Computed values

Within PBEsol ΔSCF on r2SCAN+rVV10 geometries, a surface O atom (bonded to Si, and to Zr of the adsorbate; 0.4 Å below the adsorbate-free surface's top heavy atom; one of 2 alike) beside the adsorbed product of the step O-H* + O-Zr(NMe2)3* → (O)2Zr(NMe2)2* + HNMe2 (earlier: Zr(NMe2)4 binds at O-H and loses NMe2 as HNMe2) on amorphous SiO2 with 4.1 OH per nm² (coverage 0.69 per nm²) (remark: its lab check passed, but had no case like this; one small patch, and a learned potential made the glass; the surface is metastable, as it has a lower form; the product may have lower forms) is found to have an EB(O 1s) (adsorbate-free surface E_vac = 0, calibrated to one experimental line) of 536.75 eV and an O 1s core-level shift with respect to the substrate line of -1.41 eV.
Within PBEsol ΔSCF on r2SCAN+rVV10 geometries, an O atom (bonded to C, and to Hf of the surface; O-C 1.28 Å, O-surface Hf 2.22 Å) of intact adsorbed W(CO)6 on hydroxylated monoclinic HfO2(-111), with 2.3 terminal OH and 2.3 bridging OH per nm² (coverage 0.76 per nm²) (remark: its lab check passed, but had no case like this; a bond of the surface opens) is found to have an EB(O 1s) (adsorbate-free surface E_vac = 0, calibrated to one experimental line) of 536.57 eV and an O 1s core-level shift with respect to the substrate line of 1.23 eV.
An O atom (bonded to H and C, and to Al of the surface) of intact adsorbed MeOH on clean α-Al2O3(0001) slab (adsorbed at an areal density of 0.73/nm²) was studied in HSE06 ΔSCF on r2SCAN+rVV10 geometries, where its EB(O 1s) (adsorbate-free surface E_vac = 0, calibrated to one experimental line) equals 540.32 eV and its O 1s core-level shift with respect to the substrate line equals 5.08 eV.